First-principles data

Crystal	Symmetry	Method	Remark	Heat of formation [eV/atom]	experiment
cubic strontium hydride	Fm3̄m	DFT-r2SCAN	-	-0.63	SrH2 (Pnma): formation enthalpy = -176.6 kJ/mol
monoclinic Al₄P₂AsSb	Cm	SCAN	doubtful: it includes the strain energy of another functional's geometry	-0.53	-
tetragonal NbSiAs	P4/nmm	DFT-PBE	-	-0.60	-
tetragonal MgZr₂As₃Cl	P4/mmm	MACE-MPA-0 (machine-learned potential)	-	-0.93	-
hexagonal LiC	P6̄m2	WC	doubtful: it includes the strain energy of another functional's geometry	1.55	Li2C2 (orthorhombic, Immm): formation enthalpy = -14.2 kcal/mol
hexagonal SmMn₆Sn₄Ge₂	P6/mmm	DFT-PBE	-	-0.20	-
monoclinic Li₂TaNbO₆	C2	DFT-PBE	doubtful: it includes the strain energy of another functional's geometry	-2.65	-
rhombohedral GaAl₄As₄Bi	R3m	revPBE+D3(BJ)	doubtful: it includes the strain energy of another functional's geometry	-0.21	-